Calculated properties

r²SCAN on r²SCAN+rVV10 geometries predicts that a surface Ta atom (bonded to 5 N, and to F of the adsorbate; 0.7 Å below the adsorbate-free surface's top heavy atom) beside intact adsorbed CHF3 on clean c-TaN(100) with a distorted structure (areal coverage of 0.65 per square nanometer) (remark: the thin slab distorts; the surface is metastable, as it has a lower form) has an atoms-in-molecules (AIM) charge on Ta in the ground state of 1.80 e and a Ta Bader charge (core-hole state, incl. hole charge) of 1.30 e.

r²SCAN on r²SCAN+rVV10 geometries predicts that a surface Ta atom (bonded to 10 Ta, and to S of the adsorbate; 0.1 Å above the adsorbate-free surface's top heavy atom; one of 2 alike) beside intact adsorbed EtSH on pristine tantalum (110) substrate (areal coverage of 0.81 per square nanometer) (remark: at best metastable, as a reacted form is lower) has an atoms-in-molecules (AIM) charge on Ta in the ground state of 0.15 e and a Ta Bader charge (core-hole state, incl. hole charge) of -0.58 e.